Calculated properties

With rev-vdW-DF2, we obtain for monolayer MoSe$_{2}$ with an adsorbed In_5 cluster (putative global minimum, unreacted with the surface) (remark: the same calculation in r2SCAN+rVV10 missed its lab check; a larger cell may hold a lower, longer shape) a binding energy per atom against isolated adatoms (positive if bound) of 0.53 eV, an energy to detach one atom as an isolated adatom of 0.57 eV, a binding energy per atom against free atoms (positive if bound) of 1.70 eV and an energy to split into adsorbed clusters of 3 and 2 atoms of 1.40 eV.